Simulation summary

Q: What does DFT (r2SCAN) give for an isolated sheet of Ge₂TeSe?
A: The electron affinity is 3.29 eV.

Task: estimate the HSE06@PBE result for the (001) face of NaSb in P2₁/c, monoclinic (11.2 Å film).
Answer: electron affinity 2.52 eV

Q: What does DFT (r2SCAN) give for the (010) surface of GeSiN2O in Cm (8.9 Å film)?
A: The electron affinity is 4.39 eV.

Q: What does PBE0@PBE give for the (010) face of GeSi₂N₄ in P2₁/m, monoclinic (4.4 Å film)?
A: The electron affinity is 4.48 eV.